Calculated properties

formula, symmetry, case, method, remark, result
bixbyite indium(III) oxide, "Ia-3, No. 206", "Co_In, charge-state-specific ground-state geometry", DD-r2SCAN, the supercell may bias an open shell's anisotropy; not checked against measurements, "algebraically smallest eigenvalue of P_ij, the elastic dipole tensor, in the 0 charge state (positive if the crystal expands) -10.0 eV; intermediate principal elastic dipole component, charge 0 (sign convention: positive = expansive) -8.6 eV; maximum eigenvalue of the elastic dipole tensor P_ij for q = 0 (positive = expansive) -7.8 eV"
bare Mo(110) surface, -, "trimethylgallium adsorbed on a full inhibitor layer of butanethiol (bound by BuSH → C4H9S* + ½ H2; 5.9 per nm²), less one molecule per cell,, 10 Pa gas pressure, 1.54 nm² cell", transition-state theory on optB88-vdW//r2SCAN+rVV10, not checked against measurements; with estimated vibrations, "log10 of the equilibrium site occupancy (fraction of sites) by the intact molecule at 250 °C, neglecting reactions -7.6"
Hf_Ga at the 180° (10-10) domain wall in wurtzite GaN, -, "zigzag inversion domain boundary (IDB*), charge state q = +1, one defect per 99 Å² of wall", LDA on r2SCAN+rVV10 geometries, "not checked against measurements; uncorrected for its images' field, which can attract the wall", energy of attraction between the defect and the domain wall (negative if they repel) 0.082 eV; absolute domain-to-domain energy difference of the defect 0.000 eV
α-cristobalite SiO2(101) slab bearing 4.9 single silanols (≡Si-OH) per square nanometer of surface, -, "band of the Si-O stretch of O bonded to Ga and Si (one mode per cell) at the reacting site after the step O-H* + GaMe3 → O-GaMe2* + CH4, slab model with a cell area of 1.6 nm²", rev-vdW-DF2, not checked against measurements; the product may have lower forms, absolute IR intensity A per cell (E-field perpendicular to the surface) 160 km/mol
4-layer WSe2 with AbA BcB CbC BcB stacking, -, "registry given bottom first, anions in caps", optB86b-vdW, not checked against measurements, "vertical distance between the adjacent surface atomic planes of layers 1 and 2, counted from the bottom 3.199 angstrom; vertical distance between the adjacent surface atomic planes of layers 2 and 3, counted from the bottom 3.190 angstrom; vertical distance between the adjacent surface atomic planes of layers 3 and 4, counted from the bottom 3.190 angstrom"
a 4-layer stack of BN in Ab Ca Ac Ca stacking, -, "sites lettered from the bottom, anions in capitals", HSE06 on r2SCAN+rVV10 geometries, not checked against measurements, CBM weight on layer 1 from the bottom 13 %; CBM weight on layer 2 from the bottom 34 %; CBM weight on layer 3 from the bottom 40 %; CBM weight on layer 4 from the bottom 13 %
Ta (tantalum metal), "Im-3m, No. 229", "random substitution of tantalum by phosphorus, c = 6.0/100 per lattice site", LDA on PBEsol geometries, -, density of states at the Fermi level 1.0 states/(eV atom)
"hydrogenated amorphous silicon carbide (a-SiC:H, 42 at.% H, Si40C44H60 cell)", -, "reaction Si-Si + H2 → Si-H + H-Si of one molecule with one Si-Si bond, for a typical Si–Si bond of 2.28 Å, with 2 C and 2 Si neighbors on the attacked atom and 3 C and 1 Si on the leaving atom, whose other bonds make angles of 103°, 112° and 117° with this bond", r2SCAN on r2SCAN+rVV10 geometries, not checked against measurements; the glass is a bond-switching model, energy of the pre-reaction complex relative to the gas-phase molecule and the bare glass 0.20 eV
"dissociative (e,2e) reaction of gas-phase NbF4Cl leading to neutral NbF4 and the Cl⁺ ion", -, -, B2GP-PLYP-D3(BJ)//ωB97X-D3(BJ), not checked against measurements, reaction threshold energy from thermochemistry at 0 K 16.53 eV
fragmentation of IF into iodine and fluorine atoms in the vapor phase, -, -, PBE0-D3(BJ)//ωB97X-D3(BJ), not checked against measurements, bond dissociation energy at 0 K 2.62 eV
an isolated pair of neutral Co and Nb atoms, -, "lowest electronic state found, spin-unrestricted", scalar-relativistic MP2, "less sure, as one determinant describes the pair poorly; unlike r2SCAN's", difference between the numbers of majority- and minority-spin electrons at 1.2 Å 2; difference between the numbers of majority- and minority-spin electrons at 1.5 Å 0.00; difference between the numbers of majority- and minority-spin electrons at 1.6 Å 0.00; difference between the numbers of majority- and minority-spin electrons at 1.8 Å 0.00; difference between the numbers of majority- and minority-spin electrons at 2 Å 0.00
electron attachment to an isolated AlH2(OSiH3) molecule with dissociation into neutral AlH2 and the SiH3O⁻ anion, -, -, PBE0-D3(BJ)//ωB97X-D3(BJ), not checked against measurements, reaction threshold energy from thermochemistry at 0 K 2.48 eV
adsorbate-free amorphous Al2O3, -, "reaction Al* + WCl6(g) → [1 W in Al's place, with 3 Cl adsorbed]* + AlCl3(g) at a top Al atom (originally bonded to 3 O), in-plane supercell area: 1.11 nm2", RPBE//r2SCAN+rVV10, not checked against measurements; one patch of a glass that a learned potential made, conversion reaction energy -2.26 eV
amorphous WO3 with 4.1 OH per nm² (a model of tungsten's native oxide), -, "reaction [C4H12NSi]H* + Ru(EtCp)2 → [C4H12NSi]Ru(EtCp)* + EtCpH (Ru(EtCp)2 = bis(ethylcyclopentadienyl)ruthenium) at a full inhibitor layer of bis(dimethylamino)dimethylsilane (bound by SiMe2(NMe2)2 + 2 H* → SiC4H13N* + C2H7N; 2.0 per nm²), less one molecule per cell,, 1.46 nm² cell, gas at 10 Pa", transition-state theory on rev-vdW-DF2//r2SCAN+rVV10, not checked against measurements; a structure isn't fully relaxed; one patch of a glass that a learned potential made; with estimated vibrations, "log₁₀ of the net reaction rate per surface site (s⁻¹) at 150 °C, side reactions ignored -30.8; log₁₀ of the net reaction rate per surface site (s⁻¹) at 250 °C, side reactions ignored -25.1; log₁₀ of the net reaction rate per surface site (s⁻¹) at 350 °C, side reactions ignored -21.3"
H-covered 4H-SiC(0001), -, "reaction SiH3(g) + H* → SiH4(g) (abstraction by a radical) at a surface Si atom, 0.98 nm² cell", RPBE//r2SCAN+rVV10, not checked against measurements, "E_ads of the unreacted molecule (negative = bound) 0.06 eV; reaction energy with both reactants and products at infinite separation -0.17 eV; E(adsorbed products) − E(separated reactants), before desorption -0.12 eV; desorption energy E_des (gaseous product) -0.05 eV"
Zr(NEtMe)4 adsorbed on bare anatase TiO2(101), -, "molecular adsorption, coverage 0.52 nm⁻²", r2SCAN+rVV10, "partly dissociated, with a bond stretched by over 18%", "deformation energy of the surface 2.89 eV; ΔE_def of the adsorbate 4.56 eV; interaction energy of the deformed adsorbate and surface -10.71 eV; E_ads,nl (nonlocal dispersion part of the adsorption energy) -1.34 eV"
"a single Cu adatom at a close-packed step, with Co in every second site of its edge, of Cu(100)", -, -, transition-state theory on r2SCAN+rVV10 with PBEsol's prefactor, "this method missed its lab check on barriers; the added element's arrangement is assumed; the prefactor is assumed, and may be tenfold off", Γ_ex per path for step descent at 25 °C 45000 s⁻¹; Γ_ex per path for step descent at 100 °C 1.8e+06 s⁻¹; Γ_ex per path for step descent at 250 °C 1.1e+08 s⁻¹; Γ_ex per path for step descent at 400 °C 1.2e+09 s⁻¹
gaseous IrMeCl2, -, name: dichloro(methyl)iridium, ωB97M-V without VV10//ωB97X-D3(BJ), -, total dipole moment 1.20 D
isolated neutral N–Ru atom pair, -, "lowest-energy state found, with respect to the isolated atoms", scalar-relativistic ωB97M-V, not checked against measurements, interaction energy ΔE_int at 0.15 Å 10108.2 eV; interaction energy ΔE_int at 0.2 Å 5948.3 eV; interaction energy ΔE_int at 0.25 Å 3741.7 eV; interaction energy ΔE_int at 0.3 Å 2444.6 eV; interaction energy ΔE_int at 0.35 Å 1658.3 eV; interaction energy ΔE_int at 0.4 Å 1166.4 eV
HfZrO4 (HZO), "Pc, No. 7", "C_O-H_i, polar orthorhombic, layer-by-layer Hf/Zr ordering on (001), defect charge +1, O site (nearest neighbors: 2 Zr at 2.04–2.16 Å, 1 Hf at 2.13 Å)", r²SCAN, -, "O Bader charge (one atom, 3.8 Å from the defect center) -1.33 e; Hf Bader charge (one atom, 3.8 Å from the defect center) 2.67 e; O Bader charge (one atom, 4.4 Å from the defect center) -1.32 e; O Bader charge (one atom, 4.6 Å from the defect center) -1.32 e"
V_N near the Si3N4/Al0.25Ga0.75N interface on the polar faces of Al0.25Ga0.75N, -, "amorphous Si3N4 on Al0.25Ga0.75N(000-1) (N face), interface no. 2, 1.8 Å from the interface into the Si3N4, site with 3 Si nearest neighbours", r²SCAN, one site in one model; a metastable level in HSE06; the glass itself may hold the carrier; the carrier is trapped on other atoms nearby; the same calculation in HSE06 missed its lab check, +1/0 trap level above the Al0.25Ga0.75N valence band edge 2.63 eV
amorphous Ga-Zn-O with Ga:Zn = 5:1, -, "Ga atom (bonded to 5 O; 3.63 Å from the defect) at interstitial H (charge -1; as H on metal; nearest metals Zn at 1.7 Å, Ga at 1.7 Å, Zn at 3.1 Å, Ga at 3.2 Å and Zn at 3.2 Å)", HSE06 on r2SCAN geometries, such values missed their lab check; a learned potential made the glass; usually not the lowest form at this charge; includes a lasting rearrangement of the glass, ⁷¹Ga C_Q 13.0 MHz
PbZrO3 perovskite, -, "space group R3c, zero stress, pseudocubic axes with a ≤ b ≤ c", LDA, "not checked against measurements; the cell is polar, so this may be a frozen ferroelectric's response", "ionic polarisation (point-charge model, formal valences) 41.4 μC/cm²"
ZnO (zinc(II) oxide), -, "Na_Zn, charge state -1, free-carrier scattering neglected, defect concentration 1 × 10²⁰ cm⁻³, directionally averaged", PBEsol (partly with r2SCAN force constants) + T-matrix and Boltzmann transport, the same calculation in r2SCAN missed its lab check on dopants that give free carriers; the defect's scattering is probably a little low, lattice thermal conductivity reduction at 300 K 17 %; Δ(1/κ) at 300 K 4.3 m K/kW
"Cu2O(100) with a bridging OH density of 5.6 nm⁻², as a model of the native oxide on Cu", -, "pyridine adsorbed, 1.43 nm² periodic slab model", r2SCAN+rVV10, not checked against measurements, molecular adsorption energy (negative if bound) -0.77 eV
Ni-Al compound Ni2Al3, "P-3m1, No. 164", "oxygen trapped by the nickel vacancy, O at a site neighboring 4 Al", RPBE on rescaled r2SCAN geometries, not checked against measurements, "binding energy of interstitial oxygen to the vacancy excluding ZPE (positive for attraction) 0.95 eV; energy released when the vacancy captures an interstitial O atom (positive if exothermic, with r²SCAN zero-point correction) 0.96 eV"
elementary step H2* + Cl* → HCl* + H* on NiAl(110) with mixed Al/Ni termination, -, -, harmonic transition-state theory on optB88-vdW//rev-vdW-DF2, the same calculation in rev-vdW-DF2 missed its lab check on barriers; DFT didn't follow the whole path, "common logarithm of the rate constant of the forward reaction in s⁻¹ per site, at 200 °C and unit coverages 1.4; common logarithm of the rate constant of the forward reaction in s⁻¹ per site, at 300 °C and unit coverages 2.9; common logarithm of the rate constant of the forward reaction in s⁻¹ per site, at 400 °C and unit coverages 4.0; log10 of the reverse rate constant in s⁻¹ at 300 °C, per site at unit coverages 10.0"
gas-phase dipolar dissociation e⁻ + LaCl3(NH3) → LaCl3⁻ + NH3⁺ + e⁻, -, -, B2GP-PLYP-D3(BJ)//ωB97X-D3(BJ), not checked against measurements, reaction threshold energy from thermochemistry at 0 K 9.87 eV
Al at the coincidence interface of Mo(001) with TiN(001), -, "one solute atom per 0.79 nm², matched at 8:9 surface cells, rotated by 45°, TiN strained by -0.7% and -0.7%", r²SCAN, "not checked against measurements; an idealized interface, with no sites tried inside the TiN", "solute free-surface segregation energy, TiN fracture surface vs bulk Mo substitutional site (negative if favourable) 1.65 eV"
an As dangling bond (backed by two Ga and one Al) near the interface of Al2O3 on As-terminated GaAs(001), -, "1.0 Å into the GaAs from interface 2, the lower As-terminated (001) face of GaAs against Al2O3", HSE06, one site in one model, "net spin moment, q = -1 0.00 Bohr magnetons; shortest bond distance from the As atom, to a neighbouring Ga, charge state -1 2.403 angstrom; IAO charge of the As atom, charge state -1 -0.37 e"
fourth intermediate in the aqueous cleavage of the Si-N bond of Si(NH2)F2-NH2 (a cluster model of silicon nitride) by HF, -, "3 further explicit waters, etchant at 1 mol/L, associative path; at this point: adduct", B3LYP-D4/C-PCM, -, Si–N(leaving group) distance 1.942 angstrom; internuclear separation R(Si–O) of the new bond 1.738 angstrom; angle between the newly formed bond and the leaving-group bond 92 °
interstitial B at the coincidence interface of Al-terminated θ-CuAl2(001) with TiN(001), -, "one impurity atom per 0.72 nm², near-coincidence match of 1:4 surface cells, in-plane rotation 0°, misfit accommodated by straining TiN 0.3% and 0.3%", r²SCAN, "this method missed its lab check; an idealized interface, with no sites tried inside the TiN", "change in Griffith work of interfacial separation per solute atom (Rice-Wang, negative if embrittling), solute on the CuAl2 fracture surface 0.35 eV; ΔW_sep (solute on the CuAl2 fracture surface) 0.08 J/m²"